DFT results

formula	symmetry	system	method	remark	result
AuKO8Se2	P-1	lattice parameters set to RbAuSe2O8 values	r2SCAN meta-GGA	-	mean NN distance 1.782 angstrom; average nearest-neighbor distance at the 12-coordinate K site 3.151 angstrom
GeSi7	P-4m2	biaxially strained by +1.5% in the (001) plane	HSE06 hybrid DFT	-	calculated band gap 0.9 eV
Bi4La4Pd3Pt	P-43m	-	HSE06 hybrid DFT	-	calculated minimum vertical band gap 0.280 eV; G_VRH 37.66 GPa; Hill-averaged Young's modulus 97.35 GPa; elastic stiffness constant C11 138.7 GPa; elastic stiffness constant C12 47.85 GPa; elastic stiffness constant C44 33.23 GPa
Br4CsRb	C2/m	-	DFT (PBEsol)	-	bulk modulus B 10 GPa
AlMgY2	Fm-3m	-	r2SCAN meta-GGA	-	lattice parameter along the a axis 7.368 angstrom; density ρ 3.804 g/cm^3; mean NN distance 3.190 angstrom
Ba2Br5ClSr	Cm	-	B1WC	-	calculated band gap 5.6 eV
Co2RhNi3Mg6	Immm	+2% biaxial strain in the (001) plane	DFT-LDA	-	D(E) averaged from about 0.4 eV below to about 0.4 eV above EF 0.982 states/eV per atom
PbZr	Cmcm	-	HSE06 hybrid DFT	-	calculated band gap 0.0 eV
CsS3Si	P-1	+1.5% [100] uniaxial strain	r2SCAN meta-GGA	-	calculated minimum vertical band gap 2.872 eV
NbRu2Zr	P4/mmm	-	DFT (PBEsol)	-	average volume per atom 16 A^3/atom
Ag5Hf	P4/mmm	-	DFT (PBEsol)	-	lowest ω_opt(Γ) (< 0 if imaginary) 57.98 1/cm
AsGa4P3	R-3m	-	DFT-LDA	-	D(E) averaged from about 0.2 eV below to about 0.2 eV above EF 0.463 states/eV per atom
In5Mg2O2Y	I4/mmm	-	r2SCAN meta-GGA	-	average volume per atom 23 A^3/atom
CuHfSn	P6_3mc	-	HISS	-	D(E) averaged from about 0.2 eV below to about 0.2 eV above EF 0.276 states/eV per atom
niobium arsenide (NbAs)	I4_1md	-	r2SCAN meta-GGA	-	highest zone-center phonon frequency of the computed cell 285.3 1/cm
AsCa4OSb	I4mm	biaxially strained by +1.6% in the (100) plane	evGW@r²SCAN	doubtful: differences from other cells or methods may come from unequal k-meshes, smearings or other settings	calculated minimum vertical band gap 2.877 eV